Simulation summary

The reaction MoF6 → MoF5* + F* at a full inhibitor layer of ethanol (bound by EtOH + OH* → C2H5O* + H2O; 3.4 per nm²), less one molecule per cell, on a-SiO2 slab with 4.1 surface OH per nm² (supercell area of 1.45 nm²) was studied in r2SCAN+rVV10 (remark: not checked against measurements; one patch of a glass that a learned potential made; the slab has a lower form), where its transition-state energy (relative to the separated reactants) equals 0.42 eV and its activation barrier (from the adsorbed state) equals 0.78 eV.
The reaction [CH3O3S]* + Hf(NMe2)4 → NMe2* + [CH3O3S]Hf(NMe2)3* (Hf(NMe2)4 = tetrakis(dimethylamido)hafnium) at a full inhibitor layer of methanesulfonic acid (bound by MeSO3H → CH3SO3* + ½ H2; 6.1 per nm²), less one molecule per cell, on clean tungsten (110) surface (supercell area of 1.48 nm²) was studied in rev-vdW-DF2//r2SCAN+rVV10 (remark: not checked against measurements; a lower path may exist; an unconfirmed saddle), where its transition-state energy (relative to the separated reactants) equals 1.82 eV.
Within optB88-vdW//r2SCAN+rVV10, the reaction RuCp2 → C10H9Ru* + H* (by C-H scission; RuCp2 = bis(cyclopentadienyl)ruthenium) at a full inhibitor layer of bis(dimethylamino)dimethylsilane (bound by SiMe2(NMe2)2 → SiC6H17N2* + ½ H2; 1.9 per nm²), less one molecule per cell, on bare Ru(0001) (1.57 nm² cell) (remark: not checked against measurements; the top may be a constrained point on the way into the layer) is found to have a transition-state energy (relative to the separated reactants) of -0.46 eV and a shift of the transition-state energy by the inhibitor (inhibited less uninhibited surface, each at its best site) of 1.10 eV.
Within HSE06-D3(BJ)//r2SCAN+rVV10, the reaction [C3H7O]* + MoCl5 → Cl* + [C3H7O]MoCl4 at a full inhibitor layer of isopropanol (bound by iPrOH + OH* → C3H7O* + H2O; 3.6 per nm²), less one molecule per cell, on amorphous Al2O3 with 7.2 OH per nm² (1.11 nm² cell) (remark: not checked against measurements; an unconfirmed saddle; one patch of a glass that a learned potential made; the slab has a lower form) is found to have a transition-state energy (relative to the separated reactants) of -0.97 eV and an activation barrier (from the adsorbed state) of 0.04 eV.
Within r2SCAN+rVV10, the reaction N-H* + HfI4 → N-HfI3* + HI at a full inhibitor layer of butanal (bound by butanal → C4H8O*; 0.9 per nm²) on amorphous Si3N4 with 4.3×10¹⁴ cm⁻² NH2 and 4.3×10¹⁴ cm⁻² NH (supercell area of 1.16 nm²) (remark: not checked against measurements; its edge-sharing tetrahedra may be unusually reactive; one patch of a glass that a learned potential made; the slab has a lower form) is found to have a transition-state energy (relative to the separated reactants) of -1.23 eV, an activation barrier (from the adsorbed state) of 0.53 eV and a shift of the transition-state energy by the inhibitor (inhibited less uninhibited surface, each at its best site) of 0.12 eV.